Calculated properties

At the r2SCAN + T-matrix and Boltzmann transport level, Al on a lattice site in diamond cubic silicon (Fd-3m, #227) (-1 charge state, excluding phonon scattering by free carriers) (remark: this method missed its lab check on dopants that give free carriers) shows a lattice thermal conductivity (LTC) with 1 × 10^17 defects/cm^3 at T = 300 K of 165 W/m-K, a κ_lat(300 K) at a defect concentration of 1×10¹⁸ cm⁻³ of 164 W/m-K, a 300 K lattice thermal conductivity at a defect density of 1E19 cm-3 of 161 W/m-K, a lattice thermal conductivity at 300 K for a defect concentration of 1 × 10²⁰ cm⁻³ of 136 W/m-K and a lattice thermal conductivity κ_L (300 K, 1e21 defects/cm³) of 83.7 W/m-K.
At the r2SCAN level, the fluorine-on-oxygen substitutional defect in InGaZnO4 (amorphous, 3 K/ps cooling) (charge -1, as a fluoride ion, with two electrons trapped near it, with F bonded to Zn at 2.07 Å, Ga at 2.20 Å, In at 2.44 Å) (remark: a learned potential made the glass; the ion has left its site, so it's more like an interstitial near a neutral vacancy) shows a wavenumber of the highest harmonic normal mode of the defect in a frozen host of 309 cm-1 and an AIM charge q(F) of that atom of -0.83 e.
According to LAK + a wind-force scattering model, the vacancy-mediated Ag self-diffusion jump in elemental silver (Fm-3m, #225) (2.9 Å hop along (0, 0.5, 0.5) in fractional coordinates) (remark: the same calculation in r2SCAN missed its lab check) has an electromigration wind-force coefficient K, Z*_wind × ρ, with j parallel to the jump vector (negative = force in the direction of electron flow) of -63 micro-ohm cm.
According to HISS, O interstitial in amorphous In-Ga-Zn-O (In:Ga:Zn = 10:1:1) (peroxide-type site, coordination in charge state 0: O_a (Ga 1.87 Å, In 2.24 Å), O_b (In 2.21 Å, In 2.30 Å)) (remark: a learned potential made the glass; not checked against measurements, and a related check on crystals missed; one site in one model) has a (0/2-) level's depth below the conduction band minimum of 0.69 eV and a (0/2-) level relative to the valence band maximum of 2.29 eV.
At the PBEsol on HSE06 geometries level, P incorporated on the Si sublattice next to a H interstitial defect in sinoite (disilicon dinitride oxide) (charge -1, spin 1/2, about C1 symmetry, nucleus: Si with 1 O at 1.62 Å and 3 N at 1.73 to 1.74 Å, 3.11 Å from the atom with the most spin) (remark: this charge is never the stable one) shows a local spin population from Voronoi analysis of 0.008 electrons.
According to PBE0-D3(BJ)/SMD//B3LYP-D4, the oxidation of the Si-Si linkage in Si(OH)F2-SiH3 (a molecular model of silicon) in aqueous media with H2O2 as the oxidant (explicit solvation by 3 extra waters, 1 molar etchant, oxidation in more than one elementary step) (remark: this method missed its lab check) has a Δ‡G at 25 °C (greatest increase from the reactants or any preceding local minimum) of 61.6 kJ/mol and a log10 of the per-bond transition state theory rate in s⁻¹ at 25 °C in 1 M etchant of 2.0.
According to r2SCAN+rVV10, the reaction BH3(g) → BH2* + H* (dissociative adsorption) at the two atoms of one dimer (bare Ge and bare Ge) on otherwise chlorine-terminated Ge(001) 2x1 surface (2.56 nm² slab cell) (remark: this method missed its lab check on barriers; other bonds change too) has an E_a,rev of 0.28 eV.
At the RPBE//r2SCAN+rVV10 level, the reaction La* + 3 F* + Hacac(g) → La vacancy + LaF2(acac)(g) + HF(g) at a top La atom (originally bonded to 9 F) on LaF3(0001) (1.33 nm² cell) (remark: r2SCAN+rVV10 missed its lab check on which materials etch) shows an energy of the overall reaction per atom removed of 2.81 eV.
At the RPBE + transition-state theory with r2SCAN vibrations level, yttrium monosilicide (Cmcm, #63) (Si-rich by 0.2 at.%) (remark: the same calculation in r2SCAN missed its lab check on diffusion in compounds; a lower path may exist) shows an Arrhenius activation energy of the c-axis mass-transport diffusion coefficient of Y (not the tracer coefficient) at 300 °C of 1.91 eV, a log10 D_Y (cm²/s) at 100 °C, ∥ c, net transport, not tracer of -31.3, a log10 D_Y (cm²/s) at 300 °C, ∥ c, net transport, not tracer of -22.3 and a log10 D_Y (cm²/s) at 400 °C, ∥ c, net transport, not tracer of -19.8.
According to HSE06 on r2SCAN geometries, an O atom (bonded to 1 In, 1 Ga and 1 Zn; 3.57 Å from the defect) at an O vacancy (charge +2; the missing O was bonded to 1 In, 1 Ga and 1 Zn; nearest metals Zn at 2.2 Å, In at 2.2 Å, Ga at 2.3 Å, Zn at 3.3 Å and In at 3.4 Å) in non-crystalline In–Ga–Zn oxide with [In]:[Ga]:[Zn] = 4:2:3 (remark: such values missed their lab check; a learned potential made the glass) has a ¹⁷O C_Q of 2.92 MHz.
According to HSE06 on r2SCAN geometries, a Zn atom (neighbours O at 1.98, 2.00, 2.03 and 2.10 Å; nearest metal Ga at 3.19 Å; 2.49 Å from the defect) at interstitial H (charge 0; as H on metal; nearest metals Zn at 1.7 Å, In at 2.3 Å, Zn at 2.5 Å, Ga at 2.6 Å and Ga at 3.2 Å) in non-crystalline In–Ga–Zn oxide with [In]:[Ga]:[Zn] = 1:3:6 (remark: a learned potential made the glass; the structure isn't a minimum in HSE06; this form is never the stable one in HSE06) has a s-channel spin population in the atom's projector augmented-wave sphere of -0.002 electrons, an α minus β p-electron population in the atom's PAW sphere of -0.002 electrons and a net spin of d character in the atom's projector augmented-wave sphere of 0.001 electrons.
At the transition-state theory on ωB97M-V//r2SCAN+rVV10 level, the reaction [C4H12NSi]* + Ru(tmm)(CO)3 → [C4H12NSi]Ru(tmm)(CO)2* + CO (Ru(tmm)(CO)3 = tricarbonyl(trimethylenemethane)ruthenium) at a full inhibitor layer of bis(dimethylamino)dimethylsilane (bound by SiMe2(NMe2)2 + H* → SiC4H12N* + C2H7N; 1.8 per nm²) on amorphous Al2O3 with 7.2 OH per nm² (1.11 nm² cell, gas at 10 Pa) (remark: not checked against measurements; an unconfirmed saddle; one patch of a glass that a learned potential made; the slab has a lower form; with estimated vibrations) shows an Arrhenius activation energy referenced to the adsorbed state at 250 °C of 1.90 eV, a log10 of the rate constant from the adsorbed state in s⁻¹ at 250 °C of -6.3, a log10 of the rate constant of the reverse reaction in s⁻¹ at 250 °C of 4.3 and a log10 of the reactive sticking coefficient at 250 °C of -19.2.
According to TASK on r2SCAN geometries, the R3m phase of InGaZnO4 with silicon impurities occupying 6.25% of the indium lattice sites (7.7×10²⁰ per cm³) (Ga/Zn layer-ordered crystal, periodic neutral dopants, pristine r2SCAN cell, no SOC) (remark: the same calculation in HSE06 missed its lab check) has a calculated ΔE_g (undoped host, same electron density, jellium background) of -0.023 eV, an increase in the absorption threshold energy on adding the same number of electrons to the undoped host in jellium of 0.906 eV, an optical effective mass m*_opt of the dopant-free host with as many extra electrons and a uniform neutralizing background of 0.399 m_e and a bare free-carrier plasmon energy of the impurity-free host with the same number of added electrons in jellium of 1.63 eV.
At the HSE06 level, Al on a lattice site in diamond (carbon) (charge +1, spin 1, about C3v symmetry, nucleus: C with 3 C at 1.49 to 1.50 Å and 1 Al at 1.81 Å, with the most spin, mean of 3 alike) (remark: probably depends on the cell's size) shows a principal ¹³C hyperfine coupling constant of smallest magnitude of -0.15 MHz, an intermediate-magnitude principal value of the ¹³C hyperfine tensor of -1.35 MHz, an A(¹³C) principal value (largest in magnitude) of 45.1 MHz and a core-polarization contribution to the ¹³C isotropic hyperfine coupling constant of -18.2 MHz.
According to r2SCAN, (Al, Nb) co-doped monoclinic HfO2 (P21/c) with 12.5% Al and 12.5% Nb on the cation sites (zero stress, one Hf24Al4Nb4O64 special quasirandom structure (SQS)) (remark: not checked against measurements) has a smallest pseudocubic lattice constant of 5.052 angstrom, a pseudocubic lattice parameter b_pc, with a_pc ≤ b_pc ≤ c_pc of 5.071 angstrom and a pseudocubic long-axis length of 5.298 angstrom.
According to transition-state theory on optB88-vdW//r2SCAN+rVV10, the reaction O-H* + Hf(NMe2)4 → O-Hf(NMe2)3* + HNMe2 (Hf(NMe2)4 = tetrakis(dimethylamido)hafnium) at a full inhibitor layer of acetylacetone (enol) (bound by Hacac + OH* → C5H7O2* + H2O; 3.1 per nm²) on amorphous Ta2O5 with 4.7 OH per 100 Å² of surface (1.27 nm² surface unit cell, gas-phase pressure of 10 Pa) (remark: not checked against measurements; from a constrained structure, not a true saddle; one patch of a glass that a learned potential made; the separated products may be too high; the slab has a lower form; with estimated vibrations) has a log10 of net reaction events per site per second at 150 °C, disregarding competing reactions of -2.1, a log10 of net reaction events per site per second at 250 °C, disregarding competing reactions of -3.0 and a log10 of net reaction events per site per second at 350 °C, disregarding competing reactions of -3.6.